compound & system & theory & remark & mag. moment on the Cl (atomic spheres, 10.3 fs) [Bohr magnetons] & mag. moment on the Cl (atomic spheres, 20.8 fs) [Bohr magnetons] & mag. moment on the Cl (atomic spheres, 34.3 fs) [Bohr magnetons] & mag. moment on the Cl (atomic spheres, 50.8 fs) [Bohr magnetons] & mag. moment on the Cl (atomic spheres, 68.8 fs) [Bohr magnetons] & mag. moment on the Cl (atomic spheres, 91.3 fs) [Bohr magnetons] \\
\hline
HCl-modified a-InGaZnO$_4$ (1.7 HCl per nm² added to the bare surface) & recoil ejection of Cl from the surface, outward normal impulse on the chlorine atom, bound to 1 surface gallium atom and recessed 0.61 Å from the highest atom, recoil energy 5.158 eV, one trajectory in a 1.16 nm² cell at 0 K & r2SCAN molecular dynamics & a learned potential made the glass & 0.00 & 0.00 & 0.00 & 0.00 & 0.36 & 0.41 \\